Calculated properties

Calculations on a-In-Zn-O (In:Zn = 2:1) containing an O_i defect (charge -1, with O bonded to Zn at 1.89 Å, Zn at 1.98 Å, In at 2.28 Å, In at 2.36 Å) with r2SCAN (remark: a learned potential made the glass) yield a Bader charge q_Bader of that O of -1.13 e. Calculations on a-Ga-Zn-O (Ga:Zn = 1:5) containing an O_i defect (charge -1, with O bonded to Ga at 1.88 Å, Ga at 2.01 Å, Zn at 2.02 Å, Zn at 2.07 Å) with r2SCAN (remark: a learned potential made the glass) yield a Bader charge q_Bader of that O of -1.30 e. Calculations on oxygen interstitial in a-InGaZnO4 (q = -1, d(O–Ga) = 1.95, 2.04 Å, d(O–Zn) = 2.12 Å) with r2SCAN (remark: a learned potential made the glass; a lower form of another sort isn't counted) yield a Bader charge q_Bader of that O of -0.93 e.